First-principles data

HfSnSe4, ultrathin sheet; DFT-PBEsol; work function: 5.81 eV
HfSnSe2Te2, ultrathin sheet, in-plane strain: -3%, biaxial; DFT-r2SCAN (remark: doubtful); work function: 5.28 eV
VSSe, sheet; DFT-PBEsol (remark: doubtful); work function: 4.95 eV
AlVTe4, ultrathin sheet, in-plane strain: +0.8%, biaxial; DFT-PBEsol; work function: 4.99 eV
HfTe2, ultrathin sheet, in-plane strain: +2%, biaxial; DFT-PBE (remark: doubtful); work function: 4.72 eV
C, sheet, +1% biaxial strain in its plane; DFT (LDA); work function: 4.71 eV
CuO, ultrathin sheet; DFT-PBEsol; work function: 4.99 eV
MoSeTe, ultrathin sheet; DFT (LDA); work function: 4.91 eV
NbMoS3Se, ultrathin sheet, uniaxial strain of +1.5% parallel to the shortest primitive vector; rev-vdW-DF2 (remark: doubtful); work function: 6.19 eV
ZrSnS2Se2, sheet; DFT-PBEsol (remark: doubtful); work function: 5.97 eV
MnFeTe2, sheet, -1% uniaxial strain in its plane, at right angles to a shortest lattice vector; DFT-PBEsol; work function: 4.40 eV
ZrTiS2Se2, sheet, +1% uniaxial strain in its plane, at right angles to a shortest lattice vector; PBE+rVV10L; work function: 5.47 eV
NiO, sheet; DFT-PBEsol; work function: 4.95 eV
HfTiS2Se2, ultrathin sheet, in-plane strain: -1.6%, biaxial; DFT-PBEsol; work function: 5.43 eV
HfVS4, ultrathin sheet, in-plane strain: +4%, biaxial; RPBE; work function: 6.18 eV
CuFeCl4, ultrathin sheet, in-plane strain: +1%, biaxial; DFT-PBEsol; work function: 6.13 eV